DFT results

an O vacancy with added N near the interface of orthorhombic HfO2(100) on amorphous SiO2, 0.7 Å into the orthorhombic HfO2 from interface 1 / r2SCAN (remark: one site in one model; shallow levels aren't counted; the defect moves or rebonds away from this site; includes a wider rearrangement of the stack; a more oxidized form may be more stable; its depth differs with its charge) / stable charge with the Fermi level at the VBM of orthorhombic HfO2: 5 e / stable charge with the Fermi level at the CBM of orthorhombic HfO2: -1 e
H interstitial (H_i) near the interface, o-HfO₂(100) on a-Al₂O₃, site in a-Al₂O₃ at 0.2 Å from interface no. 1, bound to 1 O in the +1 state and to 2 Al in the -1 state / HSE06 (remark: one site in one model; shallow levels aren't counted; its depth differs with its charge) / stable charge with the Fermi level at the VBM of orthorhombic HfO2: 1 e / stable charge with the Fermi level at the CBM of orthorhombic HfO2: -1 e